Calculated properties

We ran DFT (r2SCAN) on MgVCu4Al2 [P4/mmm] and found that its V-3d N(E_F) per eV per V atom is 1.10, its Cu-3d N(E_F) per eV per Cu atom is 0.068 and its Al-3p N(E_F) per eV per Al atom is 0.23.

We ran DFT (r2SCAN) on SrPt2In7 [I4/mmm] and found that its wavelength at the reflectance minimum is 670 nm and its reflectance at the dip is 64 %.

We ran DFT (r2SCAN) on chalcopyrite-type CuPN2 and found that its elastic constant C11 is 315 GPa, its elastic constant C12 is 151 GPa, its elastic constant C13 is 179 GPa, its elastic constant C33 is 356 GPa, its elastic constant C44 is 135 GPa and its elastic constant C66 is 128 GPa.

We ran DFT (r2SCAN) on AgPdF6 [Cc] and found that its elastic constant C44 is 30.2 GPa, its elastic constant C55 is 14.9 GPa, its elastic constant C66 is 13.5 GPa, its elastic constant C15 is 6.6 GPa, its elastic constant C25 is -6.7 GPa and its elastic constant C35 is 3.6 GPa.

We ran DFT (r2SCAN) on BaYMg17 [R3m] and found that its Ba-5d N(E_F) per eV per Ba atom is 1.31 and its Y-4d N(E_F) per eV per Y atom is 1.51.

When LaNiAlN [P4/nmm] is calculated with DFT (r2SCAN), the atomic volume is 16 A^3/atom.

We ran DFT (r2SCAN) on Mg3NiGa3 [C2/m] and found that its elastic constant C46 is 0.9 GPa.

We ran r2SCAN+rVV10 shifted to the HSE06 gap on Tl2AsF5 [Cmcm] and found that its long-wavelength limit of the optical refractive index n_∞ is 1.86, its high-frequency dielectric constant is 3.47, its refractive index n (λ = 589 nm) is 1.90, its double refraction at long wavelengths is 0.080, its birefringence at a wavelength of 589 nm is 0.088 and its V_d is 29.

We ran r2SCAN+rVV10 on Ag2HgSiSe4 [I-42m] and found that its ΔE(VB1–VB2) is 0.00 eV.

When Li2BaMg(PO4)2 [P-3] is calculated with DFT (r2SCAN), the Ba quadrupolar coupling constant C_Q (absolute value) is 17.5 MHz, the highest pure quadrupole resonance frequency of barium is 8.76 MHz, the EFG V_zz (Mg) is -0.11 ×10²¹ V/m², the η of the EFG at Mg is 0.00, the Mg quadrupolar coupling constant C_Q (absolute value) is 0.531 MHz and the highest pure quadrupole resonance frequency of magnesium is 0.159 MHz.

We ran r2SCAN+U on TlMnMoF6 [P-31c] and found that its abs(m_spin) on Mn (SOC) is 4.28 μB, its abs(m_spin) on Mo (SOC) is 1.77 μB and its total spin magnetic moment with spin-orbit coupling is 8.00 μB per formula unit.

When Cs2BaCd2S4 [C2/m] is calculated with r2SCAN + spin-orbit coupling, the spin splitting of the valence band is 0.00 meV, the spin-splitting parameter α of the valence band is 0.00 eV Å, the magnitude of the conduction-band spin splitting is 0.00 meV and the linear spin-splitting coefficient of the conduction band is 0.00 eV Å.

We ran r2SCAN+rVV10 on C12H17NO4S [P21] and found that its energy above the hull (EAH) is 127 meV per atom, its cohesive energy E_c is 4.67 eV per atom and its crystallographic density D_x is 1.44 g cm⁻³.

We ran DFT (r2SCAN) on nickeline (NiAs) and found that its Ni-3d N(E_F) per eV per Ni atom is 0.47, its As-4s N(E_F) per eV per As atom is 0.078 and its As-4p N(E_F) per eV per As atom is 0.34.

We ran DFT (r2SCAN) on BaCa2LaAu4 [R-3m] and found that its shear modulus is 16.8 GPa, its tensile modulus is 44.5 GPa, its negative ratio of transverse to axial strain is 0.32, its crystallographic density D_x is 8.73 g cm⁻³, its bulk modulus of elasticity is 36.6 GPa and its universal anisotropy factor A_U is 2.3.

We ran DFT (r2SCAN) on Bi3SiO7 [P6_3] and found that its occupation n_6s per Bi atom is 1.7, its mean energy of the filled bismuth 6s states measured from the Fermi level is -8.12 eV, its occupation n_6p per Bi atom is 1.3, its mean energy of the filled bismuth 6p states measured from the Fermi level is -3.82 eV, its occupation n_3p per Si atom is 0.9 and its mean energy of the filled silicon 3p states measured from the Fermi level is -4.48 eV.

We ran r2SCAN+U on BaFe(BO3)2 [P-1] and found that its ∂E_g/∂p is 5.2 meV/GPa, its calculated change in band gap per unit volumetric strain is -0.46 eV, its calculated a_V (lowest direct gap) is -1.05 eV, its logarithmic derivative of the magnetic moment with respect to volume is 0.55 and its bulk modulus of elasticity is 88.3 GPa.

We ran DFT (r2SCAN) on WNi12In3 [P4/mmm] and found that its atomic volume is 12 A^3/atom.

We ran r2SCAN+rVV10 on Rb2PmUTe4 [P2/m] and found that its n-type DOS effective mass is 0.62 m₀, its effective density of states in the conduction band at 300 K is 1.2e+19 cm^-3, its gap to the next-higher conduction band in the same spin channel is 0.00 eV, its opposite-spin CB edge relative to the overall CB minimum is 0.18 eV, its hole mass is 3.7 m₀ and its m_dh* is 3.5 m₀.

When CaPt2Zn5 [Immm] is calculated with DFT (r2SCAN), the worst-axis ρ_0λ is 12.4 ×10⁻¹⁶ Ω m².

We ran r2SCAN+U+rVV10 on MnGaCl5 [C2/c] and found that its Néel temperature T_N is 16 K, its mean-field estimate of the ordering temperature is 50 K, its Curie–Weiss temperature is -55 K, its bandwidth of the spin-wave dispersion is 5.3 meV, its maximum spin-wave velocity is 3.5 km/s and its velocity of the slowest spin waves is 0.26 km/s.

We ran DFT (r2SCAN) on Ba2Cu6P5 [I4/mmm] and found that its reflectance at 450 nm is 21 %, its reflectance at 550 nm is 28 %, its reflectance at 633 nm is 38 % and its reflectance at 650 nm is 38 %.

When La2PdTe3 [Pnma] is calculated with r2SCAN+rVV10, the ΔE(VB1–VB2) is 0.00 eV.

When YMgPd2In4 [Amm2] is calculated with DFT (r2SCAN), the bare plasma frequency ω_pl is 4.42 eV, the √⟨v_F²⟩ is 6.74 ×10⁵ m/s, the ρλ is 18.1 ×10⁻¹⁶ Ω m², the minimum plasma frequency is 3.70 eV, the max. plasma freq. is 4.97 eV and the resistivity–mean free path product along the best axis is 15.0 ×10⁻¹⁶ Ω m².

When BiVO4 [C2/c] is calculated with DFT (r2SCAN), the formation energy from the elements is -2.0 eV per atom.

We ran DFT (r2SCAN) on Bi2ScIrO8 [Cmmm] and found that its electronic DOS at the Fermi energy is 0.25 per eV per atom.

When Cu2MgSbSe4 [I-42m] is calculated with r2SCAN+rVV10, the Cu-3d N(E_F) per eV per Cu atom is 0.31, the Sb-5s N(E_F) per eV per Sb atom is 0.46, the Sb-5p N(E_F) per eV per Sb atom is 0.050 and the Se-4p N(E_F) per eV per Se atom is 0.57.

We ran DFT (r2SCAN) on BaCu2Al [P6_3/mmc] and found that its bare plasma frequency ω_pl is 4.92 eV, its √⟨v_F²⟩ is 6.62 ×10⁵ m/s, its ρλ is 15.0 ×10⁻¹⁶ Ω m², its minimum plasma frequency is 2.15 eV, its max. plasma freq. is 5.84 eV and its resistivity–mean free path product along the best axis is 11.2 ×10⁻¹⁶ Ω m².

We ran r2SCAN+rVV10 on C32H32N2O3 [C2] and found that its formation energy from the elements is -0.1 eV per atom.

When KCaBeF5 [C2/c] is calculated with DFT (r2SCAN), the occupation n_3p per K atom is 6.0, the centre of gravity of the occupied K 3p states with respect to the top of the valence band is -9.16 eV, the occupation n_2p per F atom is 5.7 and the centre of gravity of the occupied F 2p states with respect to the top of the valence band is -1.05 eV.

When Cs2RbHoF6 [P2_1/c] is calculated with hybrid DFT (HSE06) (remark: 4f levels left out), the calculated smallest direct band-gap energy E_g,dir is 8.57 eV.

When WNi8 [I4/mmm] is calculated with DFT (r2SCAN), the shear modulus is 101 GPa, the tensile modulus is 265 GPa, the negative ratio of transverse to axial strain is 0.32, the crystallographic density D_x is 11 g cm⁻³, the bulk modulus of elasticity is 241 GPa and the universal anisotropy factor A_U is 1.1.